{"formula": "orthorhombic BaSr₃H₄P₄", "sg": "Imm2, orthorhombic", "xc": "MS-PBEl", "heat of formation [eV atom⁻¹]": -0.74}